Ga2B3N4As [R3m] | GGA-PBE | DOS within ~0.2 eV of E_F 0.129 states/eV per atom
VTiS2Se2 [P3m1] | DFT-LDA | magnetic moment per atom 0.10 μB per atom